DFT results

[OFR2] vanadium telluride (V₅Te₂) in I4/mmm, tetragonal (remark: doubtful: it includes the strain energy of another functional's geometry): formation energy from the elements = -0.14 eV atom⁻¹
[SevenNet-l3i5+D3(BJ) (machine-learned potential)] Si6H16O4P2 in P-1: formation energy from the elements = -0.48 eV atom⁻¹
[HSE06+D3(BJ)] WMo2TaSe8 in P3m1: formation energy from the elements = -0.76 eV atom⁻¹
[HSE] Cd-In compound CdIn₇ in Fm3̄m, cubic: formation energy from the elements = 0.01 eV atom⁻¹
[LDA] manganese tin nitride (Mn₃SnN) in Cmcm, orthorhombic (remark: doubtful: it includes the strain energy of another functional's geometry): formation energy from the elements = -0.17 eV atom⁻¹
[GGA-PBEsol] manganese iron silicide (MnFe₂Si₃) in Cmmm, orthorhombic: formation energy from the elements = -0.39 eV atom⁻¹
[TPSS] ordered Mg₀.₂₅Cd₀.₅Zn₀.₂₅Te in P3m1, trigonal (remark: doubtful: it includes the strain energy of another functional's geometry): formation energy from the elements = -0.52 eV atom⁻¹
[GGA-PBEsol] BaPb5 in P6/mmm: formation energy from the elements = -0.28 eV atom⁻¹
[r²SCAN] ruthenium titanium tantalum oxide (RuTiTaO₆) in P4₂nm, tetragonal: formation energy from the elements = -2.60 eV atom⁻¹
[optB88-vdW] InGa3Al4N2P6 in Cm (remark: doubtful: it includes the strain energy of another functional's geometry): formation energy from the elements = -0.41 eV atom⁻¹
[PET-OMat-S (machine-learned potential)] cubic Cs₂ZrI₆: formation energy from the elements = -1.41 eV atom⁻¹
[LDA] PdPt2Al in P4/mmm (remark: doubtful: it includes the strain energy of another functional's geometry): formation energy from the elements = -0.68 eV atom⁻¹